Q: What does optB88-vdW//rev-vdW-DF2 give for the reaction AlCl3* → AlCl2* + Cl* on Al-terminated θ-CuAl2(001) precovered with 2.2 dmap per nm² (1.83 nm² cell, dmap: 1-dimethylamino-2-propoxide) (remark: the same calculation in rev-vdW-DF2 missed its lab check on clean surfaces' barriers; the layer rearranges into a higher form than its reference, and a lower one may exist; the clean surface's cell may differ in width)?
A: The ΔE_TS relative to the clean surface (gas-phase reference for both) is 0.03 eV.